DFT results

At the rev-vdW-DF2//r²SCAN+rVV10 level, benzoic acid adsorbed on non-crystalline SiO2 with 4.1 surface OH groups per square nanometer (1.45 nm² supercell) (remark: not checked against measurements; one patch of a glass that a learned potential made; the slab has a lower form) shows an adsorption energy for molecular (undissociated) adsorption, negative if favourable of -1.35 eV.

At the LC-ωPBE-D3(BJ)/SMD//B3LYP-D4 level, the aqueous cleavage of the B-O bond of [B(OH)3-OH]⁻ by HF (3 further explicit waters, etchant at 1 mol/L, dissociative path) (remark: this method missed its lab check; the change with temperature is unreliable) shows a log₁₀(k_TST/s⁻¹) per bond (80 °C, [etchant] = 1 M) of 8.6.

According to scalar-relativistic ωB97M-V, an isolated pair of neutral In and Pb atoms (lowest electronic state found, relative to the separate atoms) (remark: not checked against measurements) has an energy relative to the separated atoms at R = 0.9 Å of 545.5 eV, an energy relative to the separated atoms at R = 1 Å of 349.0 eV and an energy relative to the separated atoms at R = 1.1 Å of 225.5 eV.

At the r²SCAN+rVV10 level, the reaction NH3(g) → N(surface) + 3/2 H2(g) on N/Ge(100), coverage 9.4 N nm⁻², adsorbed on the clean p(2×2) buckled-dimer reconstruction (1.28 nm² surface cell) (remark: this method missed its lab check on metals; a rebuilt layer, which a real surface needn't reach) shows a ΔEr averaged over coverage from 0 to this value of 1.05 eV.

At the unimolecular rate theory on ωB97M-V//PBE0-D3(BJ) level, gaseous SiBr3I (N2 bath gas at 100 Pa, reactant at 10 Pa) (remark: this method missed its lab check on main-group rates) shows a log₁₀ k_uni,tot (s⁻¹), upper bound for one-step decomposition at T = 100 °C of -22.6, a log₁₀ k_uni,tot (s⁻¹), upper bound for one-step decomposition at T = 200 °C of -14.8, a log₁₀ k_uni,tot (s⁻¹), upper bound for one-step decomposition at T = 300 °C of -9.9, a log₁₀ k_uni,tot (s⁻¹), upper bound for one-step decomposition at T = 400 °C of -6.6 and a lower bound on the temperature at which the total one-step unimolecular decomposition rate reaches 0.01 s⁻¹ of 620 °C.

At the ωB97M-V//PBE0-D3(BJ) level, the gas-phase reaction Ge(dmamp)2 + NH3 → Ge(NH2)(dmamp) + Hdmamp (dmamp: 1-dimethylamino-2-methyl-2-propoxo) (remark: not checked against measurements) shows a reaction enthalpy at 298 K of 67.8 kJ/mol, a ΔG (298 K, 1 bar) of 50 kJ/mol, a ΔG (500 K, 1 bar) of 37 kJ/mol and a ΔG (700 K, 1 bar) of 23 kJ/mol.

At the optB88-vdW//rev-vdW-DF2 level, the reaction (Cp)* → cyclo[CCHCHCHCH]* + H* on Co/Si-terminated CoSi2(110) (remark: not checked against measurements) shows a reaction energy with each species adsorbed separately of 0.40 eV.

According to r²SCAN+rVV10, the TMA precursor adsorbed on bare Ru(10-10) (adsorbed without dissociation, 1.09/nm²) (remark: partly dissociated, with a bond stretched by over 18%; at best metastable, as a reacted form is lower in r2SCAN+rVV10) has a shortest Al-Ru bond length between adsorbate and surface of 2.56 Å, a shortest C-Ru bond length between adsorbate and surface of 2.20 Å, a largest change in Al-C bond length on adsorption of 0.352 Å and a largest change in C-H bond length on adsorption of 0.012 Å.

According to r²SCAN, Mo substituting for Ta in amorphous Ta50Si20N30 (averaged over sites) (remark: a learned potential made the glass) has a Bader effective charge of Mo, positive for electron loss of 0.54 e, a Mo Bader volume of 15.6 Å³, a m_Mo of 0.0 μ_B and a shortest Mo–X distance (X = any atom) of 2.12 Å.

According to B3LYP-D4/C-PCM with 12 explicit outer waters, the [In(C2O4)(H2O)4]⁺ cation in water (octahedral, singlet, ligand bound by 2 carboxyl O; ligand, in any protonation state: oxalate) has a mean coordination bond length ⟨In–O(carboxyl)⟩ of 2.183 Å, a mean In–O(water) bond distance of 2.195 Å, a nHB donated to outer-shell waters of 8 and a total number of HBs accepted from the outer solvating waters of 5.

According to r²SCAN-D4//ωB97X-D3(BJ), the gas-phase ion-pair formation e⁻ + MoCl4(OiPr) → MoCl3(OiPr)⁺ + Cl⁻ + e⁻ (remark: not checked against measurements) has a 0 K thermochemical limit for the reaction of 6.69 eV.

At the HSE06 on r²SCAN geometries level, 4H-SiC:As (P63mc, 1.56% of C sites, [As] = 7.6×10²⁰ cm⁻³) (neutral impurity under periodic boundary conditions, hexagonal-layer site surrounded by 4 Si, site-symmetry group 3m, cell held at the undoped r2SCAN lattice, without spin-orbit coupling) (remark: not checked against measurements; another form is close in energy, and other methods may prefer it) shows a height of the Fermi level above the conduction band bottom in the undoped crystal with the same free-electron density and a uniform neutralising background of 0.291 eV.

At the harmonic transition-state theory on RPBE//rev-vdW-DF2 level, the surface reaction HCl* + O* → OH* + Cl* on the Al/Co-terminated CoAl(110) surface shows a 200 °C forward rate constant per site at unit coverages, log10(k/s⁻¹) of 9.8, a 300 °C forward rate constant per site at unit coverages, log10(k/s⁻¹) of 10.1, a 400 °C forward rate constant per site at unit coverages, log10(k/s⁻¹) of 10.4 and a log10(k_rev/s⁻¹) at 300 °C, per site at unit coverages of 3.7.

According to transition-state theory on rev-vdW-DF2//r²SCAN+rVV10, the reaction Mo(MeCp)(CO)2(NO) → O* + C8H7MoNO2* (Mo(MeCp)(CO)2(NO) = dicarbonyl(methylcyclopentadienyl)(nitrosyl)molybdenum) at a full inhibitor layer of butanethiol (bound by BuSH → C4H9S* + ½ H2; 5.9 per nm²), less one molecule per cell, on clean Mo(110) surface (1.54 nm² slab cell, gas phase at 10 Pa) (remark: not checked against measurements; from a constrained structure, not a true saddle; the inhibitors move aside, over an unknown barrier; the rate leaves out the wait in a deeper state, so may be far too fast; the top may be a constrained point on the way into the layer; with estimated vibrations) has an Arrhenius activation energy for reaction from the adsorbed state (250 °C) of 1.17 eV, a log10[k(250 °C)/s⁻¹] for the adsorbed precursor state reacting of 0.8, a base-10 logarithm of the reverse rate coefficient in s⁻¹ at 250 °C of -31.7 and a decadic logarithm of the reaction probability per incident molecule at 250 °C of -14.8.

According to PBE0-D3(BJ), the gas-phase reaction WOCl4(SMe2) → WOCl4 + Me2S (remark: this method missed its lab check) has a bond dissociation enthalpy at 298 K of 71.4 kJ/mol and an entropy of reaction, ΔS_rxn (T = 298 K, P = 1 bar) of 160 J/(mol K).

According to GGA-PBEsol, the band of the symmetric Hf-O stretch of OH bonded to two Hf (mixed with the symmetric Hf-O stretch of O bonded to two Hf; skeletal bend at Hf bonded to two Cl and three O; one mode per cell) at the reacting site before the step (O)2HfCl2* + H2O → (O)2HfCl(OH)* + HCl (earlier: HfCl4 binds at O-H and loses Cl as HCl, then the grafted group loses Cl as HCl to another O-H) on hydroxylated (-111)-oriented monoclinic HfO2 surface with 2.3 × 10¹⁴ terminal and 2.3 × 10¹⁴ bridging OH per cm² (cell area 1.3 nm²) (remark: such values missed their lab check in r2SCAN+rVV10; less sure, as it couples to atoms that were held) has a wave number (harmonic) of 470 1/cm.

At the DD-PBE0 on HSE06 geometries level, the Ge_Si–N_Si complex in Si (0 charge state, S = 1/2, near-C3v symmetry) (remark: sensitive to the k-mesh) shows a N↑ − N↓ summed over all Ge atoms of 0.45 electrons, a N↑ − N↓ summed over all N atoms of 0.07 electrons and a N↑ − N↓ summed over all Si atoms of 0.48 electrons.

At the r²SCAN on r²SCAN+rVV10 geometries level, intact adsorbed HfI4 on clean C54 TiSi2(001) surface (adsorbed at an areal density of 0.64/nm²) (remark: the thin slab distorts; the surface is metastable, as it has a lower form) shows a work function after adsorption of 4.15 eV.

According to DD-PBE0 on HSE06 geometries, the F_O–V_O complex in α-Al2O3 (charge 0, spin 1/2, about C1 symmetry, nucleus: Al with 5 O at 1.88 to 2.01 Å, 2.71 Å from the atom with the most spin) (remark: the isotropic part lacks core polarization) has a ²⁷Al Fermi contact coupling A_iso of 478 MHz and a ²⁷Al dipolar hyperfine coupling b (A∥ = a_iso + 2b) of 18.5 MHz.

According to r²SCAN+rVV10//rev-vdW-DF2, IrSi (101) (Pnma) (outer planes as cut: Si/Si/Si/Ir2 at depths of 0.0/1.0/1.5/1.7 Å, axes: 5.6 × 3.3 × 6.3 Å) (remark: not checked against measurements) has an E_surf (at mid-range chemical potentials) of 2.83 J m⁻².

At the ωB97M-V//r²SCAN+rVV10 level, the reaction SiMe3(NMe2) → SiMe3* + NMe2* (dissociative adsorption) on GaN(10-10) surface, no adsorbates or surface termination groups (0.99 nm² surface cell) (remark: not checked against measurements) shows an adsorption energy of the reactant before it reacts (negative values mean binding) of -1.85 eV and a reaction energy from separated reactants to product of -2.40 eV.

According to HSE06, interstitial H near the interface of Hf0.5Zr0.5O2/SiO2 on Si(001) (2.0 Å into the amorphous Hf0.5Zr0.5O2 from interface 3, the second interface of SiO2 with Hf0.5Zr0.5O2, bonded to 1 O at charge +1, bonded to 1 Hf + 1 Zr at charge -1) (remark: one site in one model; its depth differs with its charge) has a net spin magnetic moment in charge state -1 of 0.00 μ_B, a length of the shortest bond formed by the H atom, with Zr, charge state -1 of 2.006 Å and an intrinsic atomic orbital (IAO) partial charge of H in charge state -1 of -0.36 e.

At the ωB97M-V//ωB97X-D3(BJ) level, the gas-phase dissociation Mo(NtBu)2Me2 → Mo(NtBu)2Me + CH3 (remark: not checked against measurements) shows an energy required to break the bond at T = 0 K of 2.94 eV.

At the r²SCAN + T-matrix and Boltzmann transport level, the point defect B_C in C (Fd-3m) (charge-neutral, 1 unpaired spin) (remark: this method missed its lab check; leaves out scattering by the defect's spin or reorientation; the change in the bonds probably reaches beyond the atoms calculated; rough, as its electronic state depends on the k-points; the force constants are rough; sensitive to a small gap between the defect's levels) shows a phonon thermal conductivity at 300 K and a defect density of 1 × 10¹⁷ cm⁻³ of 2340 W m-1 K-1, a lattice component of the thermal conductivity at 300 K with 1 × 10¹⁸ defects per cm³ of 2310 W m-1 K-1, a lattice thermal conductivity at 300 K for a defect concentration of 1 × 10¹⁹ cm⁻³ of 2080 W m-1 K-1, a lattice thermal conductivity (LTC) with 1 × 10^20 defects/cm^3 at T = 300 K of 1300 W m-1 K-1 and a phonon heat conductivity for 1 × 10²¹ defects per cubic centimeter at 300 K of 494 W m-1 K-1.